Simulation summary

At the HSE06 at r2SCAN's lattice level, a B–Cl defect pair (BC–ClC) in 4H-SiC (4H host, C1-symmetric defect of net charge -2) shows an average distance between the defect B atom and 4 neighboring Si atoms of 1.900 Å.